Calculated properties

When monoclinic Ge4SeTe3 (No. 6) is calculated with DFT (LDA), the calculated width of the largest electronic gap close to EF is 0.417 eV and the calculated occupied-unoccupied gap is 0.417 eV. When orthorhombic FeCo3B2 (No. 42) is calculated with MACE-MPA-0 (machine-learned potential), the average volume per atom is 8.7 A^3/atom. We ran r2SCAN+D3(BJ)-ATM on the tetragonal Sr2Pt4Si3 (1 0 0) surface (No. 119) (6.2 Å film) and found that its electronic DOS in a window of about ±0.2 eV centered on the Fermi energy is 0.587 states/eV per atom. We ran BLYP on tetragonal Sr2HfZrO6 (No. 83) and found that its conduction-band effective mass is 0.54 m_0. We ran rev-vdW-DF2 on Ge_Cu in tetragonal Pt2CuAl (No. 123) (1 in 8) and found that its electronic DOS in a window of about ±0.4 eV centered on the Fermi energy is 0.237 states/eV per atom. We ran DFT (r2SCAN) on Al2S2Se (I41md) and found that its hole effective mass (harmonic mean over directions) is 1.915 m_0, its shear modulus (VRH average) is 22.82 GPa, its VRH Young's modulus is 55.62 GPa, its elastic tensor component C11 is 80.32 GPa, its elastic tensor component C12 is 11.16 GPa and its elastic tensor component C13 is 15.06 GPa. We ran PET-OMat-S (machine-learned potential) on Ru substituting for Ag in chalcopyrite AgAlS2 (I-42d) (1 in 10) and found that its substitution energy E_sub is 2.55 eV. When WPd5Pt3 (Imm2) is calculated with PET-OMAD-S (machine-learned potential), the shear modulus (VRH average) is 81.50 GPa, the VRH Young's modulus is 219.0 GPa, the highest phonon frequency at q = 0 for the cell used in the calculation is 215.9 cm^-1, the E_mix (ref. WPt8 and WPd8, both I4/mmm) is -22.83 meV atom⁻¹, the ν (Hill average) is 0.343 and the longitudinal wave speed cL in a polycrystal is 4.573 km s⁻¹. We ran HISS on the (0001) surface of Sr3MnN3 (P63/m) (5.2 Å film) and found that its magnetic moment per atom is 0.14 Bohr magnetons per atom. When the tetragonal Pt4Pd5Ge4 (1 0 1) surface (No. 87) (11.1 Å film) is calculated with DFT (r2SCAN), the work function Φ is 4.96 eV. We ran SCAN on γ′-TiCo3 (remark: doubtful) and found that its calculated band-gap energy is 0.00 eV. We ran WC on W_Mo in A15 Mo3Ge (No. 223) (16.7% W) and found that its electronic DOS in a window of about ±0.4 eV centered on the Fermi energy is 0.504 states/eV per atom.